{"formula": "gas-phase dissociation InCl3(PMe3) → InCl2(PMe3) + Cl", "xc": "r²SCAN-D4//ωB97X-D3(BJ)", "remark": "not checked against measurements", "BDE(0 K) [eV]": 3.98}
{"formula": "gas-phase dissociation ZnMe → Zn + CH3", "xc": "B2GP-PLYP-D3(BJ)//ωB97X-D3(BJ)", "remark": "not checked against measurements", "BDE(0 K) [eV]": 0.61}
{"formula": "gas-phase dissociation Ga(tBu) → Ga + tBu", "xc": "r²SCAN-D4//ωB97X-D3(BJ)", "remark": "not checked against measurements", "BDE(0 K) [eV]": 1.92}
{"formula": "the gas-phase dissociation TaHF3 → TaF3 + H", "xc": "PBE0-D3(BJ)//ωB97X-D3(BJ)", "remark": "not checked against measurements", "BDE(0 K) [eV]": 2.63}
{"formula": "gas-phase dissociation ZrCp(NH2)3 → Zr(NH2)3 + Cp", "xc": "PBE0-D3(BJ)//ωB97X-D3(BJ)", "remark": "not checked against measurements", "BDE(0 K) [eV]": 3.98}
{"formula": "gas-phase dissociation Ir(hfac)(CO) → Ir(CO) + hfac", "case": "hfac: hexafluoroacetylacetonato", "xc": "B2GP-PLYP-D3(BJ)//ωB97X-D3(BJ)", "remark": "not checked against measurements", "BDE(0 K) [eV]": 3.90}
{"formula": "the gas-phase dissociation SnMe3(CH2Ph) → SnMe2(CH2Ph) + CH3", "xc": "B2GP-PLYP-D3(BJ)//ωB97X-D3(BJ)", "remark": "not checked against measurements", "BDE(0 K) [eV]": 2.88}
{"formula": "the gas-phase dissociation WPhF5 → WPhF4 + F", "xc": "B2GP-PLYP-D3(BJ)//ωB97X-D3(BJ)", "remark": "not checked against measurements", "BDE(0 K) [eV]": 4.10}
{"formula": "IrO(OH) → IrO + OH (gas phase)", "xc": "r²SCAN-D4//ωB97X-D3(BJ)", "remark": "not checked against measurements; a ground state's spin is unsure", "BDE(0 K) [eV]": 4.65}
{"formula": "gas-phase dissociation ZnMe(OEt) → ZnMe + OEt", "xc": "B2GP-PLYP-D3(BJ)//ωB97X-D3(BJ)", "remark": "not checked against measurements; a structure keeps a stray imaginary mode", "BDE(0 K) [eV]": 3.74}
{"formula": "gas-phase dissociation GaH2(SMe) → GaH2 + SMe", "xc": "ωB97M-V//ωB97X-D3(BJ)", "remark": "not checked against measurements", "BDE(0 K) [eV]": 3.52}
{"formula": "gas-phase C2F5I fragmenting into CF3CFI and atomic fluorine", "case": "parent molecule: pentafluoroiodoethane", "xc": "r²SCAN-D4//ωB97X-D3(BJ)", "remark": "not checked against measurements", "BDE(0 K) [eV]": 4.73}
{"formula": "gas-phase BHBr2 fragmenting into BBr2 and atomic hydrogen", "xc": "r²SCAN-D4//ωB97X-D3(BJ)", "remark": "not checked against measurements", "BDE(0 K) [eV]": 4.16}
{"formula": "gas-phase dissociation InEt2 → InEt + C2H5", "xc": "PBE0-D3(BJ)//ωB97X-D3(BJ)", "remark": "not checked against measurements", "BDE(0 K) [eV]": 0.92}
{"formula": "Cr(PF3)3 → Cr(PF3)2 + PF3 (gas phase)", "xc": "ωB97M-V//ωB97X-D3(BJ)", "remark": "not checked against measurements; a ground state's spin is unsure", "BDE(0 K) [eV]": 0.94}
{"formula": "C2F5COF → C2F5 + FCO (gas phase)", "case": "parent molecule: pentafluoropropionyl fluoride", "xc": "r²SCAN-D4//ωB97X-D3(BJ)", "remark": "not checked against measurements", "BDE(0 K) [eV]": 3.42}
{"formula": "homolytic cleavage of the P–Cl bond in gaseous PCl", "xc": "B2GP-PLYP-D3(BJ)//ωB97X-D3(BJ)", "remark": "not checked against measurements", "BDE(0 K) [eV]": 3.27}
{"formula": "gas-phase IrCl(CO)2 fragmenting into Ir(CO)2 and atomic chlorine", "xc": "ωB97M-V//ωB97X-D3(BJ)", "remark": "not checked against measurements; includes a large, rough spin-orbit shift", "BDE(0 K) [eV]": 3.78}
{"formula": "gas-phase dissociation InMeI → InI + CH3", "xc": "B2GP-PLYP-D3(BJ)//ωB97X-D3(BJ)", "remark": "not checked against measurements", "BDE(0 K) [eV]": 0.55}
{"formula": "gas-phase dissociation GaCl2(OMe) → GaCl2 + OCH3", "xc": "PBE0-D3(BJ)//ωB97X-D3(BJ)", "remark": "not checked against measurements", "BDE(0 K) [eV]": 3.41}
{"formula": "the gas-phase dissociation SeMe(iPr) → SeMe + iPr", "xc": "ωB97M-V//ωB97X-D3(BJ)", "remark": "not checked against measurements", "BDE(0 K) [eV]": 2.46}
{"formula": "the gas-phase dissociation Nb(NtBu)Br3 → NbBr3 + NtBu", "xc": "PBE0-D3(BJ)//ωB97X-D3(BJ)", "remark": "not checked against measurements; the double hybrid and the other functionals disagree", "BDE(0 K) [eV]": 5.51}
{"formula": "gas-phase dissociation SiF3(OiPr) → SiF3 + OiPr", "xc": "r²SCAN-D4//ωB97X-D3(BJ)", "remark": "not checked against measurements", "BDE(0 K) [eV]": 5.15}
{"formula": "Mn(CO)3 → Mn(CO)2 + CO (gas phase)", "xc": "CCSD(T)//ωB97X-D3(BJ)", "remark": "not checked against measurements; spin-contaminated", "BDE(0 K) [eV]": 0.96}
{"formula": "gas-phase RuH4 fragmenting into RuH3 and atomic hydrogen", "xc": "r²SCAN-D4//ωB97X-D3(BJ)", "remark": "not checked against measurements", "BDE(0 K) [eV]": 2.87}
{"formula": "the gas-phase dissociation LiCl → Li + Cl", "xc": "B2GP-PLYP-D3(BJ)//ωB97X-D3(BJ)", "remark": "not checked against measurements", "BDE(0 K) [eV]": 4.70}
{"formula": "the gas-phase dissociation MoCl4(NCMe)2 → MoCl4(NCMe) + MeCN", "case": "NCMe: acetonitrile", "xc": "B2GP-PLYP-D3(BJ)//ωB97X-D3(BJ)", "remark": "not checked against measurements", "BDE(0 K) [eV]": 0.56}
{"formula": "the gas-phase dissociation Ti(C5Me5)(OMe)3 → Ti(OMe)3 + C5Me5", "xc": "PBE0-D3(BJ)//ωB97X-D3(BJ)", "remark": "not checked against measurements", "BDE(0 K) [eV]": 2.82}
{"formula": "the gas-phase dissociation SnCl2(PMe3) → SnCl(PMe3) + Cl", "xc": "r²SCAN-D4//ωB97X-D3(BJ)", "remark": "not checked against measurements", "BDE(0 K) [eV]": 4.00}
{"formula": "CoCl2(OH) → CoCl2 + OH (gas phase)", "xc": "B2GP-PLYP-D3(BJ)//ωB97X-D3(BJ)", "remark": "not checked against measurements", "BDE(0 K) [eV]": 1.75}
{"formula": "gas-phase TaCl4I fragmenting into TaCl3I and atomic chlorine", "xc": "B2GP-PLYP-D3(BJ)//ωB97X-D3(BJ)", "remark": "not checked against measurements", "BDE(0 K) [eV]": 3.70}
{"formula": "gas-phase dissociation InMe3(NMe3) → InMe3 + NMe3", "xc": "B2GP-PLYP-D3(BJ)//ωB97X-D3(BJ)", "remark": "not checked against measurements", "BDE(0 K) [eV]": 0.89}